Simulation summary

With DFT (PBEsol), we obtain for the (11-20) surface plane of hexagonal VInSe2 in P-6m2, no. 187 (d_slab = 4.9 Å) an electron work function of 4.63 eV.
With DFT (PBEsol), we obtain for the (11-20) surface plane of rhombohedral GaPd2La in R-3m, no. 166 (d_slab = 13.1 Å) an electron work function of 3.80 eV.
With DFT (PBEsol), we obtain for a (110)-cut slab of Zn4Ag3Pt (thickness ≈ 8 Å, In substituted for the outermost Ag) an electron work function of 4.32 eV.
With DFT (r2SCAN), we obtain for the (010) surface of HfNbTi2C4 in Cm (4.7 Å film) an electron work function of 3.87 eV.
With DFT (PBEsol), we obtain for the (11-20) surface plane of trigonal InIr2O6 in P-31m, no. 162 (d_slab = 5.1 Å) (remark: doubtful) an electron work function of 5.77 eV.
With rev-vdW-DF2, we obtain for the (100) surface plane of tetragonal Cu3Pt in I4/mmm, no. 139 (d_slab = 9.3 Å) an electron work function of 5.17 eV.
Calculations on the (010) surface plane of orthorhombic GaNiY in Pnma, no. 62 (d_slab = 8.5 Å) with hybrid DFT (HSE06) yield an electron work function of 3.76 eV.
With DFT (r2SCAN), we obtain for a (10-10)-cut slab of GaIn2Mg3Ca3 (slab thickness of about 14 Å, indexed in the ordered cell, Ca atoms nearest the surface replaced with Li) an electron work function of 3.57 eV.
With DFT-LDA, we obtain for the (110) surface of Ti4CO in I41md (7.4 Å film) an electron work function of 2.74 eV.
With DFT (PBEsol), we obtain for the (100) surface of ZrNiCuSi2 in I-4m2 (5.6 Å film) an electron work function of 4.62 eV.
With WC, we obtain for the (110) surface plane of cubic NiCoAs in F-43m, no. 216 (d_slab = 3.8 Å) an electron work function of 4.63 eV.
With DFT (PBEsol), we obtain for the (001) surface plane of tetragonal In2IrO6 in P42/mnm, no. 136 (d_slab = 4.9 Å) (remark: doubtful) an electron work function of 4.72 eV.
With DFT (r2SCAN), we obtain for the (100) surface plane of tetragonal SnGaAu4Sb2 in I4/mmm, no. 139 (d_slab = 8.4 Å) an electron work function of 4.47 eV.
Calculations on the (110) surface of V3Mo2Rh in P4/mmm (6.4 Å film) with DFT-LDA yield an electron work function of 4.58 eV.
Calculations on the (010) surface plane of monoclinic CoMo2W2 in Cm, no. 8 (d_slab = 9.4 Å) with DFT (r2SCAN) yield an electron work function of 3.88 eV.
Calculations on the (0001) surface plane of rhombohedral Fe2Ru2V3 in R-3m, no. 166 (d_slab = 5.9 Å) with DFT (PBEsol) (remark: doubtful) yield an electron work function of 4.33 eV.